First-principles data

AgCdF3 [R3c] was studied in HSE06 hybrid DFT, where its calculated band gap equals 3.1 eV.